{"compound": "SnSi3C2Ge2", "space_group": "Fmm2", "system": "(110) surface, 9.8 Å film", "method": "DFT (PBEsol)", "remark": "doubtful: the gap is so narrow that the bands may be crossed or inverted", "calculated band-gap energy [eV]": 0.1}
{"compound": "tetragonal As₂Ba₂Mn₃O₂", "space_group": "I4/mmm", "system": "(100) facet, 3.9 Å film", "method": "PBEsol+DMFT", "remark": "not the ground state", "calculated band-gap energy [eV]": 0.0}
{"compound": "Ti3W4", "space_group": "R-3m", "system": "(0001) surface, 12.7 Å film", "method": "HSE06 hybrid DFT", "calculated band-gap energy [eV]": 0.0}
{"compound": "triclinic Cd₃Hg₂S₄Se₂Zn", "space_group": "P1", "method": "r2SCAN meta-GGA", "calculated band-gap energy [eV]": 0.7}
{"compound": "ScIBr", "space_group": "P21/m", "system": "sheet, 4 layers", "method": "rVV10", "calculated band-gap energy [eV]": 0.0}
{"compound": "orthorhombic KNaPdS₂", "space_group": "Cmc2₁", "method": "HISS", "calculated band-gap energy [eV]": 2.8}
{"compound": "tetragonal BiCsMg", "space_group": "P4/nmm", "system": "(100) facet, 5.0 Å film", "method": "HSE06 hybrid DFT", "calculated band-gap energy [eV]": 1.3}
{"compound": "monoclinic In₄La₂LiPt", "space_group": "Pm", "method": "HSEsol", "calculated band-gap energy [eV]": 0.0}
{"compound": "rhombohedral Co₃Sn₄", "space_group": "R3̄m", "system": "(0001) facet, 8.8 Å film", "method": "HSE06 hybrid DFT", "calculated band-gap energy [eV]": 0.0}
{"compound": "Lu4SiCCl4", "space_group": "P2/m", "method": "HSE06+D3(BJ)", "calculated band-gap energy [eV]": 0.0}
{"compound": "orthorhombic IrPTe", "space_group": "Pmn2₁", "method": "r²SCAN+rVV10", "calculated band-gap energy [eV]": 0.5}
{"compound": "orthorhombic Ba₂F₁₂HfZr", "space_group": "C222", "method": "evGW0@r²SCAN", "calculated band-gap energy [eV]": 11.3}